First-principles data

YSH (P63/mmc, No. 194)
functional: SCAN0
computed band gap: 3.91 eV

hexagonal-diamond Ge, -1% axial strain in the [1-100] direction
functional: GFN1-xTB (tight binding)
lowest optical-branch frequency at the BZ center (negative for an imaginary mode): 48.66 1/cm

rhombohedral FeF3 (R-3c)
functional: HISS
remark: not the ground state
computed band gap: 4.97 eV

CdPb4S5 (Immm, No. 71)
functional: PET-OMAD-S (machine-learned potential)
lowest optical-branch frequency at the BZ center (negative for an imaginary mode): -36.72 1/cm

Zr4Nb4SnGe3 (Amm2, No. 38)
functional: GGA-PBEsol
volume: 18.8 Å3/atom

Pb3SnSe3Te (R3m, No. 160), ε_biax = -2% in the (0001) plane
functional: r²SCAN
lattice parameter a: 4.314 angstrom
unit-cell edge length c: 44.43 angstrom
mass density: 7.684 g/cm^3
mean NN distance: 3.007 angstrom
out-of-plane strain ε⊥ for the (0001) orientation: 2.637 %

α-SnS, (010) plane strained biaxially by -3.6%, remaining dimensions unchanged
functional: MS-B86bl
computed smallest direct gap: 0.940 eV
expt.: unstrained SnS (orthorhombic, Pnma): smallest direct gap 1.3 eV (approximate)

InGa2Al2Sb5 (I-4m2, No. 119)
functional: PET-MAD-S 1.6 (machine-learned potential)
lowest optical-branch frequency at the BZ center (negative for an imaginary mode): 41.15 1/cm